Formula  Symmetry  Method  Formation energy from the elements [eV atom⁻¹]
AsSb3Te6  Pmc21  r²SCAN+rVV10  -0.1